compound	space group	method	result
Zn2(O2)F4	C2/m	r²SCAN+rVV10	hull distance 71 meV/atom; energy of cohesion 3.49 eV per atom; mass density 3.94 g cm⁻³
monoclinic Cs₂VCl₄F₂	C2/m	r²SCAN+U+rVV10	mean Bader charge on cesium atoms 0.89 e; mean Bader charge on vanadium atoms 2.15 e; mean Bader charge on chlorine atoms -0.65 e; mean Bader charge on fluorine atoms -0.65 e